Calculated properties

[HSE06+D3] MgV2O2F8 in C2/m, +2% biaxial strain in the (001) plane: maximum distance from O to its first-shell neighbors = 1.544 Å, out-of-plane strain normal to (001) = -1.772 %
[HSE06+D3] NOCl in Pnma, no. 62: maximum distance from O to its first-shell neighbors = 1.113 Å
[DFT (PBEsol)] ZrO2 in Pnma, no. 62, under 1.5 GPa: maximum distance from O to its first-shell neighbors = 2.119 Å, volumetric change = -1.220 %
[DFT (PBEsol)] SrO2 in Pnma, no. 62, (001) biaxial strain, ε = -0.8%: maximum distance from O to its first-shell neighbors = 1.486 Å, out-of-plane strain normal to (001) = 1.218 %
[hybrid DFT (HSE06)] PtSeO4 in Cmcm, at 7.5 GPa (remark: doubtful: two programs disagree under PBEsol): maximum distance from O to its first-shell neighbors = 2.004 Å
[hybrid DFT (HSE06)] CaIrO3-type MgSiO3: maximum distance from O to its first-shell neighbors = 1.800 Å
[DFT (r2SCAN)] brannerite-type ZnV2O6 in C2/m, -3% biaxial strain in the (010) plane: maximum distance from O to its first-shell neighbors = 1.859 Å, out-of-plane strain normal to (010) = 2.172 %
[DFT (r2SCAN)] CaCu3O4 in Cmmm, no. 65, -1% [010] uniaxial strain: maximum distance from O to its first-shell neighbors = 1.929 Å, average transverse strain = 0.265 %
[DFT (PBEsol)] RbCo3O6 in C2/m, no. 12, (010) biaxial strain, ε = +2%: maximum distance from O to its first-shell neighbors = 1.885 Å, out-of-plane strain normal to (010) = -0.825 %
[HSE06+D3] C6H4F8N2O6 in P-1, no. 2, -0.5% [100] uniaxial strain: maximum distance from O to its first-shell neighbors = 1.424 Å
[hybrid DFT (HSE06)] Sn2SeSO10 in C2, no. 5, under 6 GPa: maximum distance from O to its first-shell neighbors = 1.908 Å, volumetric change = -8.282 %
[r²SCAN+D3(BJ)] C5H7N11O6 in P-1, at 0.5 GPa: maximum distance from O to its first-shell neighbors = 1.260 Å, volumetric change = -2.497 %
[hybrid DFT (HSE06)] HfZrO4 in Cmmm: maximum distance from O to its first-shell neighbors = 2.104 Å
[DFT (r2SCAN)] alpha-PbO2 in Pbcn, at 2 GPa: maximum distance from O to its first-shell neighbors = 2.235 Å, volumetric change = -1.619 %
[HSE06+D3] N2O in Pnma, no. 62, under 4 GPa: maximum distance from O to its first-shell neighbors = 1.185 Å, volumetric change = -23.12 %
[DFT (r2SCAN)] Ba2Pd3O5 in Cmmm: maximum distance from O to its first-shell neighbors = 2.050 Å
[hybrid DFT (HSE06)] Zn4Si3GeO12 in P-1, at 10 GPa: maximum distance from O to its first-shell neighbors = 2.137 Å, volumetric change = -3.439 %
[hybrid DFT (HSE06)] CaCoS2O8 in C2/m, no. 12, -1% [100] uniaxial strain: maximum distance from O to its first-shell neighbors = 1.480 Å, average transverse strain = 0.181 %
[DFT (r2SCAN)] pseudobrookite-type MgTi2O5: maximum distance from O to its first-shell neighbors = 2.195 Å
[hybrid DFT (HSE06)] GaVO4 in Cmcm, +0.75% uniaxial strain along [100]: maximum distance from O to its first-shell neighbors = 2.010 Å, average transverse strain = -0.284 %
[DFT (r2SCAN)] Sr2GeO4 in Fddd, no. 70, +0.8% [100] uniaxial strain: maximum distance from O to its first-shell neighbors = 1.772 Å, average transverse strain = -0.214 %
[DFT (r2SCAN)] ordered Ge0.5Sn0.25Si0.25O2 in Pmmm, no. 47, -1% [001] uniaxial strain: maximum distance from O to its first-shell neighbors = 1.990 Å, average transverse strain = 0.100 %
[hybrid DFT (HSE06)] Cd2Zr3O8 in C2/m, no. 12, (010) biaxial strain, ε = +1.5%: maximum distance from O to its first-shell neighbors = 2.411 Å, out-of-plane strain normal to (010) = -0.828 %
[HSE06+D3] tellurite (TeO2), -1.6% [001] uniaxial strain: maximum distance from O to its first-shell neighbors = 2.122 Å
[r²SCAN+D3(BJ)] S2As2O9 in P21/c, at 0.5 GPa: maximum distance from O to its first-shell neighbors = 1.759 Å, volumetric change = -2.527 %
[DFT (r2SCAN)] KAsHf2O6 in Amm2, no. 38: maximum distance from O to its first-shell neighbors = 2.235 Å
[hybrid DFT (HSE06)] SiO2 in Cc, no. 9, (001) biaxial strain, ε = -0.75%: maximum distance from O to its first-shell neighbors = 1.610 Å
[r²SCAN+rVV10] MoO3 in Cmcm, no. 63: maximum distance from O to its first-shell neighbors = 1.936 Å
[DFT (r2SCAN)] HfSi2O6 in C222, no. 21: maximum distance from O to its first-shell neighbors = 1.617 Å
[DFT (PBEsol)] LaBiIn2O6 in Pmn21, -1% biaxial strain in the (010) plane: maximum distance from O to its first-shell neighbors = 2.552 Å, out-of-plane strain normal to (010) = 1.021 %
[r²SCAN+D3(BJ)] CH7F5N6O2S in P-1, no. 2, under 2 GPa: maximum distance from O to its first-shell neighbors = 1.255 Å, volumetric change = -9.011 %
[DFT (r2SCAN)] CuNbO3 in P2_1/c, no. 14, (001) biaxial strain, ε = -2%: maximum distance from O to its first-shell neighbors = 2.286 Å, out-of-plane strain normal to (001) = 2.678 %